DFT results

When a neutral Si vacancy (site 4 of 5) in GeSi5N8 in Pm (28-atom cell, from the pure elements) is calculated with DFT (r2SCAN) (remark: doubtful: it includes the strain energy of another functional's geometry), the formation enthalpy is 11.86 eV.
We ran DFT (PBE) on SrTiO3 in R3m and found that its highest zone-center phonon frequency of the computed cell is 807.1 cm⁻¹.
When ordered CdTe0.25Se0.75 in P-43m is calculated with DFT (PBEsol), the ΔE_mix vs. F-43m CdTe and F-43m CdSe is 10.59 meV/atom.
When the (100) ordered Cd0.8Zn0.2S0.6Se0.4 surface in Imm2 (thickness t = 8.2 Å) is calculated with DFT (r2SCAN), the ionisation energy is 6.17 eV.
When a (010) film of WGeSi (~8 Å slab cut parallel to {001} of the tetragonal parent structure, with Pt occupying the outermost Ge sites) is calculated with DFT-LDA, the DOS within ~0.2 eV of EF is 0.682 states/eV per atom.
When GaBBi2 in P3m1 is calculated with DFT (PBE), the DOS within ~0.4 eV of EF is 0.232 states/eV per atom.
When a sheet of BiSbTe3 in R-3m (1 layer thick) is calculated with r²SCAN+D3(BJ) (remark: doubtful), the conduction band minimum below the vacuum level is 4.21 eV.
We ran HSE06@PBE on a Sb-for-Ca substitution (Sb_Ca) in hydrophilite (calcium dichloride) (25% Sb substitution) and found that its computed largest gap near EF is 2.165 eV, its computed energy gap between occupied and unoccupied states is 1.444 eV, its net magnetic moment of the simulation cell (spin only) is 1 μB and its largest local spin magnetic moment μ_spin is 0.348 μB. In experiments on undoped CaCl2 (Pnnm), the band gap is 10.5 eV (single crystal, XPS and quantum yield).